Task: estimate the r²SCAN+rVV10 result for the (100) surface plane of half-Heusler BiIrHf (space group #216).
Answer: surface energy 1.93 J/m²

Task: estimate the r²SCAN result for the (01-15) surface plane of Tc2Mo2C (space group #166).
Answer: surface energy 1.66 J/m²